- high-temperature monoclinic bismuth phosphate, for T = 600 K: r²SCAN phononic part of the thermal conductivity for heat flow along the crystallographic a axis 1.6 W/(m·K), lattice thermal conductivity along the b axis 1.5 W/(m·K), c-axis phonon thermal conductivity k_ph 2.1 W/(m·K)
- post-perovskite MgGeO3 (space group Cmcm), at 300 K: r²SCAN phononic part of the thermal conductivity for heat flow along the crystallographic a axis 8.1 W/(m·K), lattice thermal conductivity along the b axis 3.0 W/(m·K), c-axis phonon thermal conductivity k_ph 5.9 W/(m·K)
- PdPt4S8 (palladium platinum sulfide) (space group R-3m), for T = 300 K: r²SCAN (remark: metallic, and in good metals electrons carry most of the heat; the lattice part leaves out scattering by electrons, so may be too high) phonon thermal conductivity (κ_ph) 2.5 W/(m·K), isotopically pure lattice thermal conductivity 2.5 W/(m·K), phonon thermal conductivity for a grain size of 100 nm 2.0 W/(m·K), lattice thermal diffusivity 1.3 mm²/s, constant-volume volumetric heat capacity ρc_v 1.89 MJ/(m³ K), heat-capacity-weighted anharmonic linewidth (% of frequency) 3.4
- BaNdGaO4 (barium neodymium gallium oxide) (space group P212121), for T = 600 K: r²SCAN phononic part of the thermal conductivity for heat flow along the crystallographic a axis 1.7 W/(m·K), lattice thermal conductivity along the b axis 1.6 W/(m·K), c-axis phonon thermal conductivity k_ph 1.7 W/(m·K)